formula  space group  case  functional  result
Sc2Cr2CSi2  C2/m  at 4 GPa  DFT (r2SCAN)  lattice constant a 10.22 Å; lattice constant b 3.464 Å; lattice constant c 6.643 Å; density 4.482 g/cm³; mean distance to the nearest neighbour 2.144 Å; shortest distance from Cr to its first shell of neighbours 1.867 Å
Na2CsSbSe4  No. 121  -  hybrid DFT (HSE06)  lattice constant a 7.688 Å; lattice constant c 9.300 Å; density 3.725 g/cm³; mean distance to the nearest neighbour 2.745 Å; shortest distance from Se to its first shell of neighbours 2.477 Å; longest distance from Se to its first shell of neighbours 2.477 Å
GaPd2RhSc4  No. 166  -  DFT (r2SCAN)  lattice constant a 4.656 Å; lattice constant c 22.87 Å; density 6.558 g/cm³; mean distance to the nearest neighbour 2.808 Å
YBi2S4Cl  No. 12  pressure: 1 GPa  DFT (r2SCAN)  lattice constant a 12.71 Å; lattice constant b 3.962 Å; lattice constant c 8.429 Å; density 5.755 g/cm³; mean distance to the nearest neighbour 2.759 Å; shortest distance from S to its first shell of neighbours 2.679 Å